At the RPBE on r2SCAN geometries level, Ga_i in amorphous Mo2C (inserted into the largest voids, then relaxed, average over sites) (remark: not checked against measurements; a learned potential made the glass) shows an E_sol vs. bulk Ga of 1.28 eV.
According to DD-RSH-CAM, O on Te's site in Mg3CdTe4 in P-43m (an ordered alloy) (remark: a charge may not be stable) has a zero-phonon line (ZPL) for hole capture at q = -1 of 2.94 eV, a reorganization energy for hole capture by the q = -1 defect of 0.80 eV, a mean energy of the phonons coupled to hole capture by a centre of charge -1 of 22 meV, a classical hole capture barrier from the configuration coordinate diagram (initial charge -1) of 1.44 eV, an emission peak energy for radiative hole capture in charge state -1 of 2.14 eV and a full width at half maximum of the emission band at 300 K for hole capture at charge -1 of 0.49 eV.
At the harmonic transition-state theory on RPBE//rev-vdW-DF2 level, the surface reaction SiH4_ads → SiH3_ads + H_ads on Mo(321) with 7.2 × 10¹⁴ cm⁻² of preadsorbed Cl (surface cell area 1.11 nm²) (remark: an adsorbed state may be short-lived; it may split as it lands; the reactant is unbound in this method, so this means little) shows a log10(k_1/s⁻¹), forward step, T = 200 °C of 13.0, a log10(k_1/s⁻¹), forward step, T = 300 °C of 13.1 and a log10(k_1/s⁻¹), forward step, T = 400 °C of 13.1.
At the r2SCAN+rVV10//rev-vdW-DF2 level, COOH on Rh(211) with 5.6 preadsorbed Cl atoms per nm² (surface cell area 1.07 nm²) (remark: the same calculation in rev-vdW-DF2 missed its lab check on clean surfaces; the layer rearranges into a higher form than its reference, and a lower one may exist; the slab's lower magnetic state isn't used) shows a formation energy referenced to gas-phase H2O, CH4 and H2 of 1.75 eV and a ΔE_ads relative to the clean surface (positive = weaker adsorption) of 0.70 eV.
At the G0W0@ωB97X-D3(BJ)//ωB97X-D3(BJ) level, gaseous Co(tBu-dad) (name: (1,4-di-tert-butyl-1,4-diazabutadiene)cobalt) (remark: not checked against measurements; a ground state's spin is unsure) shows a binding energy of occupied level 19, counted from the highest, with levels of like energy grouped of 12.1 eV, a binding energy of occupied level 20, counted from the highest, with levels of like energy grouped of 12.5 eV, a binding energy of occupied level 21, counted from the highest, with levels of like energy grouped of 12.8 eV, a binding energy of occupied level 22, counted from the highest, with levels of like energy grouped of 12.9 eV, a binding energy of occupied level 23, counted from the highest, with levels of like energy grouped of 13.0 eV and a binding energy of occupied level 24, counted from the highest, with levels of like energy grouped of 13.8 eV.
At the r2SCAN + T-matrix and Boltzmann transport level, interstitial Mg (Mg(i)) in B3 AlP (+2 charge state, excluding phonon scattering by free carriers) (remark: this method missed its lab check on dopants that give free carriers; the defect's scattering is probably a little low) shows a κ_ph (T = 300 K, n_def = 1 × 10¹⁷ cm⁻³) of 106 W/(m K), a lattice thermal conductivity (LTC) with 1 × 10^18 defects/cm^3 at T = 300 K of 105 W/(m K), a lattice thermal conductivity at 300 K for a defect concentration of 1 × 10¹⁹ cm⁻³ of 95.7 W/(m K), a lattice contribution to the thermal conductivity at 300 K with 1 × 10²⁰ defects per cm³ of 63.0 W/(m K) and a phononic thermal conductivity at 300 K with 1 × 10²¹ defects per cubic centimetre of 28.4 W/(m K).
At the r2SCAN meta-GGA level, N on O's site in hexagonal La2O3 in P-3m1 (charge +4, at a 4-fold site of O, C1 but nearly Cs symmetry, atom: the defect's N, with 2 O and 4 La as neighbours) shows a largest wavenumber from the one-atom partial Hessian (rest of the lattice frozen) of 860 1/cm, a single-atom vibrational frequency along the axis of intermediate stiffness with all other atoms frozen of 703 1/cm and a ν̃_E (softest axis, all other atoms fixed) of 230 1/cm.
At the DFT (PBEsol) level, rutile TiO2 codoped with 3 P_Ti and 1 Li_Ti per 16 f.u. (most stable ordering identified (P1), optimized at zero stress, undistorted rutile axes labeled so that a ≤ b) (remark: not checked against measurements; the rutile cell can't hold a distortion that may lower it; undoped rutile TiO2 comes out much too soft; includes local shifts around the defects) shows a mean Ti polar displacement along the a axis of 0.028 Å, a mean polar off-centring of titanium along the b axis of 0.072 Å and a polar displacement parallel to c averaged over titanium sites of 0.044 Å.
According to harmonic transition-state theory on RPBE//rev-vdW-DF2, CH3CH2CH2C* → CH3CH2CHC* + H* on Al/Cu-terminated θ-CuAl2(101) has a log10(k_1/s⁻¹), forward step, T = 200 °C of 3.3, a log10(k_1/s⁻¹), forward step, T = 300 °C of 4.9, a log10(k_1/s⁻¹), forward step, T = 400 °C of 6.1 and a log10(k_rev/s⁻¹) at 300 °C, per site at unit coverages of 4.3.
At the LAK with a full core hole on r2SCAN geometries level, an O atom (neighbours Ga at 1.84 Å (which has 4 O), Zn at 1.90 Å (4 O), Zn at 1.98 Å (4 O)) in a-Ga-Zn-O (cation ratio Ga:Zn = 1:5) (pristine, quenched model 2, 1 eV broadening, energies calibrated against the measured ZnO peak) (remark: such values missed their lab check; a learned potential made the glass) shows an O K-edge absorption onset at a cross section of 0.25 Mb of 532.02 eV, an O K-edge XAS intensity-weighted average energy (IWAE, 528–548 eV) of 538.29 eV, an energy position of peak 1 of 3 in the O K-edge X-ray absorption near-edge structure of 533.7 eV, an absorption peak position E_peak at the O K edge (peak 2 of 3) of 537.0 eV and an O K-edge absorption peak energy (3rd of 3 peaks) of 539.5 eV.
At the HSE06 hybrid DFT level, Ca on Al's site next to S on N's site in wurtzite AlN in P63mc (in its lowest form at each charge) (remark: the pair may not be bound; not checked against measurements) shows a (+2/+1) charge transition level above the VBM at -1.5% hydrostatic volume change of 0.189 eV, a (+2/+1) charge transition level above the VBM at +1.5% hydrostatic volume change of 0.211 eV, a (+2/+1) charge transition level above the VBM at -2% biaxial strain in the (001) plane of 0.400 eV, a (+2/+1) charge transition level above the VBM at +2% biaxial strain in the (001) plane of 0.021 eV, a CTL (+2/+1) from the valence band edge at -1% strain, [100] uniaxial loading, most favourable orientation of 0.236 eV and a CTL (+2/+1) from the valence band edge at +1% strain, [100] uniaxial loading, most favourable orientation of 0.162 eV.
At the rev-vdW-DF2 level, an antiparallel-stacked bilayer of ZnBr2 in the CdI2 structure on GaSe, AbbA BaC configuration (atomic planes listed from the bottom, A/B/C for anions, layers strained to share one in-plane unit cell) (remark: not checked against measurements) shows a vacuum-aligned VBM (upper-side vacuum) of -5.915 eV and a conduction band edge with respect to the vacuum level above the slab of -4.096 eV.
According to transition-state theory with Eckart tunneling on CCSD(T)//ωB97X-D3(BJ), the ligand redistribution BBr3(g) + GeH4(g) → BHBr2(g) + GeH3Br(g) (remark: not checked against measurements; its basis overbinds saddles with such heavy atoms, so the barrier is probably too low) has a log10 of the high-pressure-limit rate constant (cm³ molecule⁻¹ s⁻¹) at 100 °C of -26.9, a log10 of the high-pressure-limit rate constant (cm³ molecule⁻¹ s⁻¹) at 200 °C of -24.0, a log10 of the high-pressure-limit rate constant (cm³ molecule⁻¹ s⁻¹) at 300 °C of -22.1 and a log10 of the high-pressure-limit rate constant (cm³ molecule⁻¹ s⁻¹) at 400 °C of -20.7.
According to r2SCAN meta-GGA, an O atom (neighbours Zn at 1.89 Å (which has 4 O), In at 2.12 Å (5 O), Zn at 2.13 Å (5 O), In at 2.32 Å (6 O)) in a-In-Zn-O (cation ratio In:Zn = 2:1) (defect-free quenched configuration #7) (remark: not checked against measurements; a learned potential made the glass) has an initial-state oxygen 1s core-electron binding energy minus its mean value in the film without defects of 0.36 eV.
At the ωB97M-V/C-PCM//B3LYP-D4 with no outer waters level, aqueous complex formation ([TiO(H2O)5]^2+ + C2H5NO2 = [Ti(C2H4NO2)(OH)(H2O)3]^2+ + 2 H2O) (ligand, in any protonation state: acetohydroxamate) (remark: not checked against measurements, and ωB97M-V/SMD's mean absolute error on binding constants is 9.3 log units) shows a log10 equilibrium constant (25 °C) of 4.8.
According to HSE06 ΔSCF on r2SCAN+rVV10 geometries, a C atom (bonded to H and 2 O) of intact adsorbed HCOOH on fluorinated monoclinic HfO2(001) with 7.6 × 10¹⁴ bridging F atoms/cm² (adsorbed at a surface density of 0.95 × 10¹⁴ per cm²) (remark: not checked against measurements; one of several forms of this termination; the surface is metastable, as it has a lower form; less sure, as electrons probably drifted into a level that the hole pulls down) has a C 1s core-level binding energy shift ΔE_B referenced to C coordinated by H and 2 O in the free HCOOH molecule of -0.30 eV.
At the HSE06-D3(BJ)//r2SCAN+rVV10 level, the etch step *OH + *OH → *O + H2O(g) (H2O forming from OH and a neighbouring OH; once the site has reacted with 2 HBr) on uncovered monoclinic WO3 (001) (1.08 nm² surface cell) (remark: not checked against measurements; the initial surface may have a lower form) shows a ΔE_rxn including desorption of the products of 0.23 eV and an E_rxn to the adsorbed product state of -0.39 eV.
At the r2SCAN meta-GGA level, an O atom (bonded to 3 Ga; 3.96 Å from the defect) at an O vacancy holding one H (charge +1; as H on metal; the missing O was bonded to 3 Ga; nearest metals Ga at 1.9 Å, Ga at 1.9 Å, Ga at 2.2 Å, Ga at 3.2 Å and Ga at 3.4 Å) in amorphous Ga2O3 (remark: not checked against measurements; a learned potential made the glass; without the cell's charged background, about 0.2 eV higher per unit of positive charge; with the core hole its sign may differ) shows an initial-state oxygen 1s core-electron binding energy minus its mean value in the film without defects of -0.28 eV and an initial-state O 1s core-level shift (CLS) from the same atom's binding energy in the pristine structure of -0.23 eV.
According to r2SCAN+rVV10, antipolar o-HfO2 (Pbca) with 6.25% Na cation substitution compensated by 4.69% vacancies on the O sublattice (zero external stress, random alloy modelled by one Hf30Na2O61 SQS) (remark: not checked against measurements) has an energy relative to the polar orthorhombic Pca2_1 phase of -15.3 meV per formula unit.
According to collision-limit rate theory on r2SCAN-D4//ωB97X-D3(BJ), the gas-phase abstraction MoO2Br2 + GeH3 → MoO2Br + GeH3Br (remark: not checked against measurements; no saddle was found, and the real rate may be far lower) has an upper bound on log10(k_∞/cm³ molecule⁻¹ s⁻¹) at 100 °C of -11.9, an upper bound on log10(k_∞/cm³ molecule⁻¹ s⁻¹) at 200 °C of -11.2, an upper bound on log10(k_∞/cm³ molecule⁻¹ s⁻¹) at 300 °C of -10.7 and an upper bound on log10(k_∞/cm³ molecule⁻¹ s⁻¹) at 400 °C of -10.4.
According to r2SCAN with HSE06 band edges, Ir on Ti's site in rhombohedral BaTiO3 in R3m (remark: a charge may not be stable) has a no-phonon line energy for electron trapping by the defect in charge state 0 of 2.02 eV, a relaxation energy for electron capture in charge state 0 of 0.67 eV, an average phonon energy ⟨ħω⟩ for electron trapping at a defect of charge 0 of 71 meV, a lower limit of the Huang-Rhys parameter for electron capture at q = 0 of 9.4, a classical barrier for nonradiative electron capture in the 0 charge state of 0.67 eV and an emission linewidth at 300 K for electron capture by the 0 charge state of 0.55 eV.
At the HSE06 ΔSCF on r2SCAN+rVV10 geometries level, an O atom (in C5CrO5; bonded to C) of the adsorbed product of the step Cr(CO)6 → Cr(CO)5* + CO on (101) surface of α-cristobalite SiO2 with a single-silanol density of 4.9 nm⁻² (adsorbed at a surface density of 0.61 × 10¹⁴ per cm²) (remark: not checked against measurements; the product may have lower forms) shows an O 1s binding energy minus that of O bonded to C in gaseous Cr(CO)6 of -1.67 eV.
At the rev-vdW-DF2 level, the band of the Si-Cl stretch of Cl bonded to Si (one mode per cell) at the reacting site before the step Cl* + H* → HCl(g) (at the two atoms of one dimer (Si-Cl and C-H)) on otherwise clean Si(001)-2×1 (2.4 nm² cell) shows a ⟨d⟩ of the stretching bonds of 2.093 Å.
At the ωB97M-V/SMD//B3LYP-D4 level, the earliest transition state on the aqueous HO2⁻ oxidation path of the Si-Si bond of the silicon cluster Si(SiH3)F2-SiH3 (2 further explicit waters, etchant at 1 mol/L, multistep oxidation; at this point: Si-O forms) shows a Wiberg bond order between the central Si and the leaving Si of 0.90, a q_IAO(central Si) of 1.18 e, an intrinsic atomic orbital (IAO) charge of the departing silicon of 0.30 e and a Wiberg bond order of the Si–O bond being formed of 0.13.
According to r2SCAN meta-GGA, an O atom (bonded to 1 Ga and 3 Zn; 3.91 Å from the defect) at an O vacancy (charge 0; the missing O was bonded to 3 Ga and 1 Zn; nearest metals Ga at 1.6 Å, Ga at 1.7 Å, Ga at 2.1 Å, Zn at 2.4 Å and Ga at 3.1 Å) in a-Ga-Zn-O (cation ratio Ga:Zn = 1:2) (remark: such values missed their lab check; a learned potential made the glass) has a C_Q (e²qQ/h) of ¹⁷O of 2.49 MHz and an asymmetry η_Q of the quadrupole coupling tensor of 0.54.
At the r2SCAN meta-GGA level, an In atom (bonded to 6 O; 3.30 Å from the defect) at interstitial H (charge -1; as H on metal; nearest metals Zn at 1.6 Å, Zn at 1.7 Å, Zn at 3.2 Å, Zn at 3.2 Å and Zn at 3.2 Å) in amorphous In-Zn oxide (In:Zn = 1:2) (remark: such values missed their lab check, which had only other elements; a learned potential made the glass; usually not the lowest form at this charge) shows a quadrupole coupling constant C_Q of ¹¹⁵In of 124 MHz and an asymmetry η_Q of the quadrupole coupling tensor of 0.40.
According to harmonic transition-state theory on rev-vdW-DF2, the reaction Mo(C6H6)* → Mo(cyclo[CCHCHCHCHCH])* + H* on Si-terminated Mo3Si(110) precovered with 17.7 Si per nm² (surface cell area 1.35 nm²) (remark: this method missed its lab check on clean surfaces' barriers; the surface itself rearranges; the layer rearranges into a lower form than its reference; the barrier may be far too high, as the path may not begin at the reactant's lowest pose; the search may have missed a lower arrangement of the layer; the barrier may be too low, as DFT didn't follow the whole path) has a log10(k_rev/s⁻¹) at 300 °C, per site at unit coverages of -0.1.
At the r2SCAN meta-GGA level, an O atom (bonded to 3 In; 2.82 Å from the defect) at interstitial H (charge -1; as H on metal; nearest metals In at 1.8 Å, In at 1.9 Å, Zn at 2.2 Å, Zn at 3.5 Å and In at 3.5 Å) in a-In-Zn-O (cation ratio In:Zn = 5:1) (remark: such values missed their lab check; a learned potential made the glass; usually not the lowest form at this charge) shows a C_Q (e²qQ/h) of ¹⁷O of 3.46 MHz and an asymmetry η_Q of the quadrupole coupling tensor of 0.16.
According to PBE0-D3(BJ)//ωB97X-D3(BJ), the gas-phase protolysis RuCl2(CO)3 + HCOOH → Ru(HCOO)Cl(CO)3 + HCl (remark: the same calculation in ωB97M-V missed its lab check on activation energies; the saddle lies below the separated products) has a Δ‡H at 298 K (singlet PES, referenced to separated reactants) of -31.4 kJ/mol.
At the r2SCAN meta-GGA level, an O atom (bonded to 2 In and 2 Zn; 2.67 Å from the defect) at an O vacancy (charge 0; the missing O was bonded to 2 In and 1 Zn; nearest metals In at 1.9 Å, Zn at 2.3 Å, Zn at 2.6 Å, In at 2.7 Å and Zn at 3.2 Å) in a-InGaZnO (In:Ga:Zn = 2:1:2) (remark: not checked against measurements; a learned potential made the glass; it may ionize in a larger cell; with the core hole its sign may differ) shows an initial-state oxygen 1s core-electron binding energy minus its mean value in the film without defects of -0.13 eV and an initial-state O 1s core-level shift (CLS) from the same atom's binding energy in the pristine structure of 0.03 eV.
At the ωB97M-V/C-PCM//B3LYP-D4 level, the aqueous-phase reaction In(OH)F(H2O)-NHIn(OH)2(H2O) + H2O2 breaking the In-N bond but not the O-O bond of H2O2 (cluster model of InN) (3 additional explicit waters, etchant concentration 1 mol/L, via initial coordination of the entering group to the metal) (remark: this method missed its lab check; the change with temperature is unreliable; the metal has fewer neighbors than in many solids, so may react far more easily than its film; the metal may hold too few waters; ωB97M-V's barriers on metals are below measured ones; forms with a further bridge, which can be much lower, were left out) shows a per-bond log10 TST rate (rate in s⁻¹) for 1 M etchant at T = 80 °C of 2.1.
At the r2SCAN+rVV10 level, a 4-atom Sn cluster on clean beta-phase Si3N4(0001) (lowest-energy isomer identified, without surface reaction) (remark: this method missed its lab check; the program warned about an electronic state; the surface is metastable, as it has a lower form) shows an E_(N−1) + E_1 − E_N (adsorbed clusters and isolated adatom) of 0.35 eV.